Simulation summary

According to GGA-PBEsol, Ga-site Pb (site 3 of 7) in Ga7PAs5Sb in P1, No. 1 (1 in every 14 substituted) (remark: doubtful) has a substitution energy of 1.56 eV.

According to vdW-DF2, Cd-site Hg in stannite Cu2CdGeSe4 (1 in every 5 substituted) (remark: doubtful: it includes the strain energy of another functional's geometry) has a substitution energy of 1.21 eV.

According to revTPSS, Al-site Nb in AgAlO2 in Pna2_1, No. 33 (1 in every 8 substituted) (remark: doubtful: it includes the strain energy of another functional's geometry) has a substitution energy of 2.03 eV.

At the vdW-DF2 level, the Ta6Nb5(100) surface in C2/m, No. 12 (film 17.6 angstroms in thickness) (remark: doubtful: it includes the strain energy of another functional's geometry) shows a surface energy of 2.15 J/m2.